With r2SCAN, we obtain for Hf2 Mg1 N4 Sc1 (Pmma, no. 51) a magnetic moment per atom of 0.00 μ_B/atom. With r2SCAN+rVV10, we obtain for Al4 As6 H1 In2 (P1, no. 1) a magnetic moment per atom of 0.00 μ_B/atom. Calculations on NdCo4B (P6/mmm) with r2SCAN (remark: 4f moments left out; the magnetic order is undecided) yield a magnetic moment per atom of 0.73 μ_B/atom. Experiment gives NdCo4B (P6/mmm) a saturation moment per atom of 0.967 μB (CeCo4B type, 4.2 K). Calculations on Ni1 Y1 Zn11 (C2/m, no. 12) with r2SCAN yield a magnetic moment per atom of 0.00 μ_B/atom. Calculations on Zn2Ga2S5 (C2) with r2SCAN+rVV10 yield a magnetic moment per atom of 0.00 μ_B/atom. With r2SCANh, we obtain for Ac1 O32 Ra1 Rb31 Ti7 (P1, no. 1) a magnetic moment per atom of 0.00 μ_B/atom. With r2SCAN+rVV10, we obtain for Bi1 Li1 S2 (Cmme, no. 67) a magnetic moment per atom of 0.00 μ_B/atom. With PBEsol, we obtain for N4 Ti5 (I4/m, no. 87) a magnetic moment per atom of 0.00 μ_B/atom. Calculations on B2 Mo2 Ru1 (P4/mbm, no. 127) with LDA yield a magnetic moment per atom of 0.00 μ_B/atom. Calculations on Ba4 Hf3 O12 (C2/m, no. 12) with r2SCAN+rVV10 yield a magnetic moment per atom of 0.00 μ_B/atom. With r2SCAN+rVV10, we obtain for Cs1 Nb4 Sb6 Ti2 (C2/m, no. 12) a magnetic moment per atom of 0.00 μ_B/atom. With PBEsol, we obtain for Ba3GaTe4Br (I4/mcm) a magnetic moment per atom of 0.00 μ_B/atom. With HSEsol, we obtain for ordered Cd0.5Zn0.5Te (P-4m2, no. 115) a magnetic moment per atom of 0.00 μ_B/atom. With PBE0, we obtain for B2 O5 Th1 (P321, no. 150) a magnetic moment per atom of 0.00 μ_B/atom. With r2SCAN+rVV10, we obtain for Bi1 Ga1 Sn1 (I4mm, no. 107) a magnetic moment per atom of 0.00 μ_B/atom. Calculations on IrCuSn2 (P-3m1) with r2SCAN+rVV10 yield a magnetic moment per atom of 0.00 μ_B/atom. With r2SCAN, we obtain for B6 In5 O18 Os1 (P321, no. 150) a magnetic moment per atom of 0.00 μ_B/atom. With r2SCAN, we obtain for N1 Re2 W1 (P3m1, no. 156) a magnetic moment per atom of 0.00 μ_B/atom. Calculations on Nb1 S2 (I4/mcm, no. 140) with r2SCAN yield a magnetic moment per atom of 0.00 μ_B/atom. Calculations on BPS3 (R-3) with r2SCAN+rVV10 yield a magnetic moment per atom of 0.00 μ_B/atom. Calculations on Cu1 Ho3 Se7 Si1 (P63, no. 173) with r2SCAN (remark: 4f moments left out) yield a magnetic moment per atom of 0.00 μ_B/atom. With r2SCAN, we obtain for Al1 Gd1 Mg1 O4 (Pnma, no. 62) (remark: the magnetic order is undecided) a magnetic moment per atom of 0.00 μ_B/atom. With r2SCAN, we obtain for Sr6Pb2O (Fm-3m) a magnetic moment per atom of 0.00 μ_B/atom. Calculations on Zn8Ta7O24(HCO3) (Pm) with r2SCANh yield a magnetic moment per atom of 0.00 μ_B/atom. Calculations on Ba3 La1 O16 Y8 (Pmn21, no. 31) with r2SCAN yield a magnetic moment per atom of 0.00 μ_B/atom. Calculations on Ag7 Cu1 Ga7 Mg16 S32 Tl1 (P-42m, no. 111) with r2SCANh yield a magnetic moment per atom of 0.00 μ_B/atom. Calculations on IrZn2 (I4/mmm) with r2SCAN yield a magnetic moment per atom of 0.00 μ_B/atom. Calculations on H3 Mg1 Ni2 (I4/mmm, no. 139) with r2SCAN yield a magnetic moment per atom of 0.00 μ_B/atom. With r2SCAN, we obtain for Fe6Sb3As (P63/m) a magnetic moment per atom of 1.57 μ_B/atom. With r2SCAN, we obtain for Al1 Pd40 Sc7 Sn8 (I4/mmm, no. 139) a magnetic moment per atom of 0.00 μ_B/atom. With r2SCAN, we obtain for Ag1 Au1 Ta1 (P4/nmm, no. 129) (remark: the magnetic order is undecided) a magnetic moment per atom of 0.16 μ_B/atom. With r2SCAN, we obtain for Cu4 Pd2 Pt1 (R-3m, no. 166) a magnetic moment per atom of 0.00 μ_B/atom.